First-principles data

Compound & Space group & System & Functional & Result \\
\hline
CsHg$_4$As$_3$ & P4/mmm, no. 123 & on the lattice of CsCd4As3 & PBEsol & theoretical VBM–CBM gap 0.00 eV \\
SnSi3 & P3m1 & +1.6% biaxial strain in the (0001) plane & revPBE & strain-induced change in total energy 5.761 meV atom⁻¹; avg. in-plane stress (+ = tension) 2.325 GPa \\
InBNSb & Cm, no. 8 & at 0.5 GPa & PBE+D3(BJ) & mean atomic volume 17.9 A^3/atom \\
InGaS$_3$ & R$\bar{3}$, no. 148 & - & MACE-MPA-0 (machine-learned potential) & mean atomic volume 20.7 A^3/atom \\